ordered Sn0.25Ge0.75C [Pm] by rev-vdW-DF2 (remark: doubtful: it includes the strain energy of another functional's geometry) => excess enthalpy over a mechanical mixture of R-3m GeC and R-3m SnC 50.75 meV/atom